DFT results

With r2SCAN, we obtain for a gold-on-platinum substitution (Au_Pt) (6-fold site) in Ga2Pt7Ba3 (C2/m, no. 12) (site fraction 1/21) a ΔE_sub of 0.2 eV.
With r²SCAN+rVV10, we obtain for a gallium-on-germanium substitution (Ga_Ge) in Hf3GeO8 (I-42m, no. 121) (site fraction 1/4) a ΔE_sub of 2.0 eV.
With HSE06, we obtain for a hafnium-on-calcium substitution (Hf_Ca) (next to 6 As and 6 Cu) in Ni2Cu2Ca3As4 (P-3m1, no. 164) (site fraction 1/9) a ΔE_sub of 1.3 eV.
Calculations on an antimony-on-germanium substitution (Sb_Ge) (site 3 of 5) in SnGe11 (P31m, no. 157) (site fraction 1/66) with SevenNet-0 (machine-learned potential) yield a ΔE_sub of 0.2 eV.
Calculations on a silicon-on-indium substitution (Si_In) (site 3 of 3) in Ga3In3P2Sb4 (Cm, no. 8) (site fraction 1/9) with PBEsol yield a ΔE_sub of 0.3 eV.
Calculations on a cobalt-on-iridium substitution (Co_Ir) (next to 6 Al, 4 Ir, 2 Ru and 2 Ti) in Al4Ir3Ru3Ti2 (Imm2, no. 44) (site fraction 1/6) with PBEsol yield a ΔE_sub of 0.9 eV.
Calculations on a manganese-on-titanium substitution (Mn_Ti) in Ti2Si3 (P63/mmc, no. 194) (site fraction 1/16) with mBEEF (remark: doubtful: it includes the strain energy of another functional's geometry) yield a ΔE_sub of 1.2 eV.
Calculations on a selenium-on-arsenic substitution (Se_As) in CoAsTe (P213, no. 198) (site fraction 1/16) with MACE-MPA-0 (machine-learned potential) yield a ΔE_sub of -0.4 eV.
Calculations on a hafnium-on-yttrium substitution (Hf_Y) in NiIrY2 (Fm-3m, no. 225) (site fraction 1/16) with r2SCAN yield a ΔE_sub of -0.2 eV.
With LDA, we obtain for a gallium-on-aluminum substitution (Ga_Al) in AgAlTe2 (silver aluminum telluride) (I-42d, no. 122) (site fraction 1/8) a ΔE_sub of 0.4 eV.
With HSE06, we obtain for a germanium-on-thallium substitution (Ge_Tl) in Tl2CaO4 (Cmcm, no. 63) (site fraction 1/12) (remark: doubtful: it includes the strain energy of another functional's geometry) a ΔE_sub of -2.5 eV.
Calculations on a silicon-on-indium substitution (Si_In) in AlInBP3 (Pmn21, no. 31) (site fraction 1/4) with r2SCAN (remark: doubtful) yield a ΔE_sub of 0.8 eV.
With r²SCAN+rVV10, we obtain for an antimony-on-selenium substitution (Sb_Se) in Pb3S2Se (C2/c, no. 15) (site fraction 1/6) (remark: doubtful) a ΔE_sub of 1.9 eV.
With HSE06+D3(BJ), we obtain for a scandium-on-titanium substitution (Sc_Ti) (next to 3 S and 3 Se) in Pt3Ti2S5Se5 (P1, no. 1) (site fraction 1/4) (remark: doubtful: it includes the strain energy of another functional's geometry) a ΔE_sub of -0.7 eV.
With HSE06, we obtain for a scandium-on-titanium substitution (Sc_Ti) in Al4TaTi (Cmcm, no. 63) (site fraction 1/6) a ΔE_sub of -0.1 eV.
Calculations on As substituting for Ge in SrRu2Ge2 (I4/mmm) (1 in 10) with vdW-DF3-opt2 yield a ΔE_sub of -0.5 eV.
Calculations on a tantalum-on-aluminum substitution (Ta_Al) in rhombohedral AlBiO3 (R3c, no. 161) (site fraction 1/8) with PET-MAD-S 1.6 (machine-learned potential) yield a ΔE_sub of 1.4 eV.
With PBEsol, we obtain for an aluminum-on-germanium substitution (Al_Ge) (site 2 of 3) in TiGe3O8 (Pmmm, no. 47) (site fraction 1/9) a ΔE_sub of -1.8 eV.
With r²SCAN+rVV10, we obtain for a lead-on-iridium substitution (Pb_Ir) in Ir2S3 (iridium(III) sulfide) (Pbcn, no. 60) (site fraction 1/16) a ΔE_sub of 2.4 eV.
With r2SCAN, we obtain for a lanthanum-on-calcium substitution (La_Ca) in In2CaGe2 (P-3m1, no. 164) (site fraction 1/6) a ΔE_sub of -0.5 eV.
Calculations on an arsenic-on-nitrogen substitution (As_N) (site 4 of 8) in Sc5Y3N8 (Cm, no. 8) (site fraction 1/16) with PBEsol yield a ΔE_sub of 4.0 eV.
Calculations on a lithium-on-gallium substitution (Li_Ga) in GaRh2Mn (P4/mmm, no. 123) (site fraction 1/8) with MACE-MPA-0 (machine-learned potential) yield a ΔE_sub of 0.9 eV.
Calculations on Ga substituting for Si in HfSn2SiO8 (I-4m2) (1 in 4) with r²SCAN+D3(BJ)-ATM yield a ΔE_sub of 5.6 eV.
Calculations on a bismuth-on-lead substitution (Bi_Pb) (site 1 of 3) in Sn4Pb4Se3Te5 (Cm, no. 8) (site fraction 1/8) with AM05 (remark: doubtful: it includes the strain energy of another functional's geometry) yield a ΔE_sub of 0.9 eV.
Calculations on a titanium-on-vanadium substitution (Ti_V) in Rh3V (Pm-3m, no. 221) (site fraction 1/8) with r2SCAN yield a ΔE_sub of -1.2 eV.
With HSE06, we obtain for a zinc-on-copper substitution (Zn_Cu) in CuLaBaO4 (I4mm, no. 107) (site fraction 1/5) (remark: doubtful: it includes the strain energy of another functional's geometry) a ΔE_sub of -1.9 eV.
Calculations on a tin-on-gallium substitution (Sn_Ga) (site 2 of 3) in Ga8CuMg2 (Cmmm, no. 65) (site fraction 1/24) with MACE-MPA-0 (machine-learned potential) (remark: doubtful) yield a ΔE_sub of 0.2 eV.
Calculations on an indium-on-zinc substitution (In_Zn) in ZnLaSi (P63/mmc, no. 194) (site fraction 1/12) with r²SCAN+SOC (remark: doubtful: it includes the strain energy of another functional's geometry) yield a ΔE_sub of 0.2 eV.
Calculations on an aluminum-on-zinc substitution (Al_Zn) in ZnRhHfSc (P4mm, no. 99) (site fraction 1/8) with r²SCAN+SOC (remark: doubtful: it includes the strain energy of another functional's geometry) yield a ΔE_sub of -0.3 eV.
Calculations on Sn substituting for Bi in Zr6FeBi2 (P31m) (1 in 6) with r2SCAN (remark: doubtful: a reported test of magnetic order or of stability may not show what is said of it) yield a ΔE_sub of -0.3 eV.
With vdW-DF-cx, we obtain for a titanium-on-tantalum substitution (Ti_Ta) in VNb2TaN4 (Pmm2, no. 25) (site fraction 1/4) (remark: doubtful: it includes the strain energy of another functional's geometry) a ΔE_sub of -0.6 eV.
With rVV10, we obtain for Sb substituting for S (site 4 of 4) in VSn3S4Te4 (P3m1) (1 in 12) (remark: doubtful: the cells may differ in a second way, such as a distortion that only some of them made, so their differences needn't come from the stated change) a ΔE_sub of 1.0 eV.